vdW-DF2 predicts that a neutral vacancy on the tellurium sublattice (V_{Te}) (site 4 of 4) in PtPdTe₂Se₂ (P3m1, trigonal) (36-atom cell, from the pure elements) (remark: doubtful: it includes the strain energy of another functional's geometry) has a formation energy of -0.42 eV. GGA-PBEsol gives a neutral Si vacancy in Cd2SiGeAs4 (I-4) (32-atom cell, from the pure elements) a formation energy of 2.53 eV. DFT-LDA gives a neutral mercury-on-selenium antisite (Hg_{Se}) in Hg₂TeSe (P-4m2, tetragonal) (32-atom cell, from the pure elements) (remark: doubtful: it includes the strain energy of another functional's geometry) a formation energy of 3.56 eV. PET-OMat-S (machine-learned potential) predicts that a neutral Si vacancy (site 3 of 6) in Si6CGe5 (P3m1) (36-atom cell, from the pure elements) has a formation energy of 2.13 eV. DFT-LDA predicts that a neutral Se vacancy (site 2 of 2) in Sn2S3Se (Cm) (24-atom cell, from the pure elements) (remark: doubtful: it includes the strain energy of another functional's geometry) has a formation energy of 1.46 eV. GGA-PBEsol predicts that a neutral Sn vacancy in delta-AuSn (P63/mmc) (32-atom cell, Sn-rich) (remark: doubtful) has a formation energy of 1.62 eV. GGA-PBE predicts that a neutral native tin interstitial (Snᵢ) in Si₄Ge₃Sn (R3m, rhombohedral) (32-atom cell, from the pure elements) has a formation energy of 3.40 eV. r²SCAN gives a neutral germanium-on-silicon antisite (Ge_{Si}) (site 1 of 2) in SnSi₂Ge₃ (P3m1, trigonal) (24-atom cell, from the pure elements) (remark: doubtful: it includes the strain energy of another functional's geometry) a formation energy of -0.07 eV. GGA-PBEsol gives a neutral silicon-on-germanium antisite (Si_{Ge}) (site 1 of 2) in GeSiC₂ (P3m1, trigonal) (under -1% of biaxial strain in the (0001) plane, 32-atom cell, from the pure elements) a formation energy of -1.38 eV. WC predicts that a neutral vacancy on the palladium sublattice (V_{Pd}) in pyrite-type palladium diselenide (24-atom cell, Pd-rich) (remark: doubtful: it includes the strain energy of another functional's geometry) has a formation energy of 0.99 eV. r²SCAN gives a neutral vacancy on the oxygen sublattice (V_{O}) (site 5 of 5) in Re₃MoO₁₂ (P4/mmm, tetragonal) (32-atom cell, from the pure elements) (remark: doubtful) a formation energy of 3.31 eV. r²SCAN predicts that a neutral vacancy on the tellurium sublattice (V_{Te}) in Pb₄S₂SeTe (P-1, triclinic) (32-atom cell, from the pure elements) (remark: doubtful: it includes the strain energy of another functional's geometry) has a formation energy of 1.97 eV. PET-OMAD-S (machine-learned potential) predicts that a neutral vacancy on the tellurium sublattice (V_{Te}) (site 1 of 4) in trigonal GST-147 (36-atom cell, from the pure elements) (remark: doubtful: it includes the strain energy of another functional's geometry) has a formation energy of 1.38 eV. PET-OMat-S (machine-learned potential) gives a neutral silicon-on-germanium antisite (Si_{Ge}) (next to 2 Si, 5 Ti and 2 Zr) in ZrTiSiGe (Pm, monoclinic) (32-atom cell, from the pure elements) a formation energy of -0.35 eV. DFT-LDA predicts that a neutral nitrogen-on-carbon antisite (N_{C}) in Ti₂CN (P4/mmm, tetragonal) (32-atom cell, from the pure elements) (remark: doubtful: it includes the strain energy of another functional's geometry) has a formation energy of -2.31 eV. GGA-PBEsol gives a neutral vacancy on the chromium sublattice (V_{Cr}) in a sheet of GeCrTe₃ (30-atom cell, from the pure elements) a formation energy of 1.86 eV. GGA-PBE gives a neutral vacancy on the tellurium sublattice (V_{Te}) (next to 2 Bi and 1 Sb) in a sheet of BiSbSeTe₂ (20-atom cell, from the pure elements) a formation energy of 1.29 eV. rev-vdW-DF2 gives a neutral vacancy on the bismuth sublattice (V_{Bi}) (4-fold site) in Lu₂IrAgBi₂ (R3m, rhombohedral) (24-atom cell, from the pure elements) (remark: doubtful: it includes the strain energy of another functional's geometry) a formation energy of 2.91 eV. PET-MAD-S 1.6+D3(BJ) (machine-learned potential) gives a neutral silicon-on-germanium antisite (Si_{Ge}) (site 5 of 5) in SiGe₅N₈ (Pm, monoclinic) (28-atom cell, from the pure elements) a formation energy of -2.48 eV. PET-MAD-S 1.6 (machine-learned potential) predicts that a neutral Si vacancy (site 2 of 4) in TaW3Si8 (C2/m) (36-atom cell, from the pure elements) has a formation energy of 2.11 eV. GGA-PBE predicts that a neutral vacancy on the antimony sublattice (V_{Sb}) in CuPt-type Ga₂AsSb (52-atom cell, from the pure elements) has a formation energy of 2.22 eV. PET-OMat-S+D3(BJ) (machine-learned potential) predicts that neutral hydrogen in an interstitial position (Hᵢ) in Ti₂Ge₂SeS (P4mm, tetragonal) (24-atom cell, from the pure elements) has a formation energy of 1.03 eV. r²SCAN predicts that a neutral tantalum-on-hafnium antisite (Ta_{Hf}) in HfTa₃C₄ (Pm-3m, cubic) (32-atom cell, from the pure elements) (remark: doubtful) has a formation energy of 0.91 eV. DFT-LDA predicts that a neutral native zinc interstitial (Znᵢ) in CaZnO₂ (P3m1, trigonal) (36-atom cell, from the pure elements) (remark: doubtful: it includes the strain energy of another functional's geometry) has a formation energy of 0.17 eV. optB88-vdW predicts that a neutral vacancy on the tantalum sublattice (V_{Ta}) in TaWTe₄ (P-6m2, hexagonal) (24-atom cell, from the pure elements) (remark: doubtful: it includes the strain energy of another functional's geometry) has a formation energy of 1.58 eV. PBE+D3(BJ) predicts that neutral copper in an interstitial position (Cuᵢ) in α-quartz silica (27-atom cell, Si-rich) (remark: doubtful: it includes the strain energy of another functional's geometry) has a formation energy of 4.62 eV. PET-OMAD-S (machine-learned potential) gives a neutral vacancy on the palladium sublattice (V_{Pd}) (site 2 of 2) in Pd₆ZnPb (P4/mmm, tetragonal) (32-atom cell, from the pure elements) a formation energy of 1.05 eV. PBE+D3(BJ) predicts that a neutral As vacancy (site 2 of 4) in GaAlAs2 (Cm) (under -0.8% of biaxial strain in the (100) plane ({0001} on the underlying hexagonal axes), 32-atom cell, from the pure elements) (remark: doubtful: it includes the strain energy of another functional's geometry) has a formation energy of 3.44 eV. GGA-PBE gives neutral hydrogen in an interstitial position (Hᵢ) in Ge₃Si₅ (Amm2, orthorhombic) (32-atom cell, Si-rich) (remark: doubtful: it includes the strain energy of another functional's geometry) a formation energy of 1.52 eV. r2SCAN+D3(BJ) predicts that a neutral Se vacancy (site 3 of 4) in WMo3Se8 (P-6m2) (36-atom cell, from the pure elements) has a formation energy of 3.20 eV. SevenNet-0 (machine-learned potential) predicts that a neutral vacancy on the oxygen sublattice (V_{O}) (next to 2 Cd and 4 Mg) in Mg₂CdZnO₄ (P4/mmm, tetragonal) (32-atom cell, from the pure elements) has a formation energy of 4.67 eV. SevenNet-0 (machine-learned potential) gives a neutral Ge vacancy (site 1 of 2) in CdZnGe2O6 (R3) (40-atom cell, from the pure elements) a formation energy of 9.21 eV.